{"formula": "Cs3KAg2Sb2", "sg": "No. 6", "case": "+3% isotropic strain within the (001) plane", "xc": "PET-MAD-S 1.6 (machine-learned potential)", "elastic strain energy [meV per atom]": 1.134, "mean in-plane stress σ_∥ (positive = tensile) [GPa]": 0.008}
{"formula": "SnGeSeTe", "sg": "R3m", "case": "+2% uniaxial strain along [0001]", "xc": "MACE-MPA-0 (machine-learned potential)", "elastic strain energy [meV per atom]": 0.540, "σ (uniaxial, tension positive) [GPa]": 0.308}
{"formula": "Cd4Hg2SeS5", "sg": "No. 156", "case": "+4.5% isotropic strain within the (11-20) plane", "xc": "r²SCAN", "elastic strain energy [meV per atom]": 28.20, "mean in-plane stress σ_∥ (positive = tensile) [GPa]": 3.847}
{"formula": "Hg6ZnSeTe6", "sg": "No. 160", "case": "uniaxial strain ∥ [0001]: +1%", "xc": "GGA-PBEsol", "elastic strain energy [meV per atom]": 0.566, "σ (uniaxial, tension positive) [GPa]": 0.570}
{"formula": "BiSbSeTe2", "case": "two-dimensional crystal, uniaxially strained by -3% along a shortest lattice vector", "xc": "PET-OMat-S (machine-learned potential)", "elastic strain energy [meV per atom]": 4.697, "uniaxial stress (tension positive) [N/m]": -1.610}
{"formula": "SnSi3", "sg": "No. 164", "case": "-1.5% isotropic strain within the (10-10) plane", "xc": "PET-OMat-S (machine-learned potential)", "elastic strain energy [meV per atom]": 5.257, "mean in-plane stress σ_∥ (positive = tensile) [GPa]": -2.329}
{"formula": "ScGaP2O8", "sg": "No. 81", "case": "+2% isotropic strain within the (001) plane", "xc": "GGA-PBE", "remark": "doubtful: it includes the strain energy of another functional's geometry", "elastic strain energy [meV per atom]": -0.825}
{"formula": "Cu2O", "sg": "No. 224", "case": "+3% [111] uniaxial strain, lateral dimensions fixed", "xc": "GGA-PBEsol", "elastic strain energy [meV per atom]": 3.016, "σ (uniaxial, tension positive) [GPa]": 3.889}
{"formula": "NaLiTaNbO6", "sg": "No. 146", "case": "-2.4% isotropic strain within the (0001) plane", "xc": "PET-OMAD-S+D3(BJ) (machine-learned potential)", "elastic strain energy [meV per atom]": 9.432, "mean in-plane stress σ_∥ (positive = tensile) [GPa]": -5.936}
{"formula": "Ga5P2As2Sb", "sg": "R3m", "case": "+3% biaxial strain in the (0001) plane, other dimensions held", "xc": "GGA-PBE", "elastic strain energy [meV per atom]": 18.06, "mean in-plane stress σ_∥ (positive = tensile) [GPa]": 3.925}
{"formula": "Ba3In2O6", "sg": "No. 139", "case": "+2.4% [001] uniaxial strain, lateral dimensions fixed", "xc": "MACE-MPA-0 (machine-learned potential)", "elastic strain energy [meV per atom]": 4.162, "σ (uniaxial, tension positive) [GPa]": 2.990}
{"formula": "rock-salt TiN", "sg": "No. 225", "case": "+1.5% [111] uniaxial strain, lateral dimensions fixed", "xc": "MEAM (force field)", "elastic strain energy [meV per atom]": 3.672, "σ (uniaxial, tension positive) [GPa]": 8.100}
{"formula": "Hg4Zn4S5Se3", "sg": "No. 8", "case": "+3% [100] uniaxial strain, lateral dimensions fixed", "xc": "Stillinger-Weber (force field)", "elastic strain energy [meV per atom]": 6.863, "σ (uniaxial, tension positive) [GPa]": 3.112}
{"formula": "TiZrGe", "sg": "Cmcm", "case": "-1.2% biaxial strain in the (001) plane", "xc": "r2SCAN+SOC", "remark": "doubtful: it includes the strain energy of another functional's geometry", "elastic strain energy [meV per atom]": 10.93}
{"formula": "MgPbSSe", "sg": "No. 160", "case": "-2.4% isotropic strain within the (11-20) plane", "xc": "PET-OMAD-S (machine-learned potential)", "elastic strain energy [meV per atom]": 9.004, "mean in-plane stress σ_∥ (positive = tensile) [GPa]": -2.705}
{"formula": "VTaCSi", "sg": "No. 160", "case": "uniaxial strain ∥ [0001]: -1%", "xc": "PET-MAD-S 1.6 (machine-learned potential)", "elastic strain energy [meV per atom]": 1.160, "σ (uniaxial, tension positive) [GPa]": -2.967}